NaGdTiO4 (P4/nmm) was studied in HSE06, where its computed band gap equals 4.24 eV.